Simulation summary

r2SCAN predicts that La2Pd4AuSb3 (space group P-4m2, tetragonal) has a formation energy per atom of -0.91 eV per atom.

r2SCAN predicts that CaCuGe (space group P63/mmc, hexagonal) has a formation energy per atom of -0.49 eV per atom.

r2SCAN gives Fr3KHg2F9 (space group P-3m1, trigonal) a formation energy per atom of -2.28 eV per atom.

r2SCAN+U predicts that U(PO4)F (space group Pnma, orthorhombic) has a formation energy per atom of -3.24 eV per atom.

r2SCAN+U+rVV10 predicts that CsAgNiCl6 (space group P312, trigonal) has a formation energy per atom of -0.98 eV per atom.

r2SCAN+U gives delafossite CuCoO2 (space group R-3m, rhombohedral) a formation energy per atom of -1.05 eV per atom.

r2SCAN predicts that Sr2ZnAl3 (space group Cm) has a formation energy per atom of -0.29 eV per atom.

r2SCAN gives Y3P2Se (space group P-3m1, trigonal) a formation energy per atom of -2.01 eV per atom.

r2SCAN predicts that Sr4Pt9Al24 (space group P-1) has a formation energy per atom of -0.86 eV per atom.

r2SCAN predicts that lanthanum sulfate (space group R-3c, rhombohedral) has a formation energy per atom of -2.30 eV per atom. When La2(SO4)3 (C2/c) is measured, the formation enthalpy is -2.403 eV/atom (298 K, recommended value).

r2SCAN gives Sr2Cu2PuS5 (space group C2/m, monoclinic) a formation energy per atom of -1.66 eV per atom.

r2SCAN predicts that La3Co2Zn2 (space group C2/m, monoclinic) has a formation energy per atom of -0.17 eV per atom.

r2SCAN predicts that CrRuIrGa (space group F-43m) has a formation energy per atom of -0.39 eV per atom.

r2SCAN gives YCu4Ge2 (space group P42/mnm, tetragonal) a formation energy per atom of -0.35 eV per atom.

r2SCAN predicts that LiAg3Cl6 (space group Cmmm, orthorhombic) has a formation energy per atom of -0.81 eV per atom.

r2SCAN+rVV10 predicts that Ba3Te2Se (space group P-3m1) has a formation energy per atom of -2.20 eV per atom.